rubidium potassium copper bromide RbKCuBr4 (No. 11) by r2SCAN+rVV10 => atomic volume 31.7 Å3/atom
magnesium cobalt nitride Mg2CoN2 (No. 12) by r2SCAN meta-GGA => atomic volume 11.8 Å3/atom
ScGeMoO6 (No. 102) by r2SCAN+U => atomic volume 10.8 Å3/atom
silver tantalum fluoride Ag6TaF12 (No. 148) by r2SCAN meta-GGA => atomic volume 15.9 Å3/atom
Na4SbI (I41/amd) by r2SCAN+rVV10 => atomic volume 33.8 Å3/atom
lithium samarium yttrium sulfide Li3SmY2S6 (No. 12) by r2SCAN meta-GGA => atomic volume 20.8 Å3/atom
intermetallic Sc2AgAu3 (No. 99) by r2SCAN meta-GGA => atomic volume 18.4 Å3/atom
NbRuSb half-Heusler by r2SCAN meta-GGA => atomic volume 19.5 Å3/atom
Sr3GeBr2 (No. 71) by r2SCAN+rVV10 => atomic volume 33.3 Å3/atom
potassium yttrium protactinium sulfide K2YPaS4 (No. 10) by r2SCAN+rVV10 => atomic volume 25.7 Å3/atom
Y8As3Se4 (No. 12) by r2SCAN+rVV10 => atomic volume 25.0 Å3/atom
intermetallic Sr2Rh4AgSn3 (No. 115) by r2SCAN meta-GGA => atomic volume 21.8 Å3/atom